With ωB97X-D3(BJ), we obtain for the transition state of the gas-phase reaction Hf(CH3O)3Cp + Si(OH)3(Si(OH)3) → Hf(Si(OH)3)(CH3O)2Cp + Si(OH)3(OCH3) (singlet path, step 1 of 2; second reactant: a molecular model of an oxygen vacancy, which is an Si-Si bond; surface modeled: silica) (remark: another of the model's groups binds in the highest saddle, which may lie too low) a Hf–O separation for the bond that undergoes scission in the reaction of 2.35 Å, a Hf-O Mayer bond order (bond broken by the reaction) of 0.25, a scissile Si–Si bond distance of 2.94 Å, a Mayer bond order of the Si-Si bond cleaved in the reaction of 0.43, a Hf–Si separation for the bond created by the reaction of 3.54 Å and a Mayer bond order of the new Hf–Si bond made by the reaction of 0.05.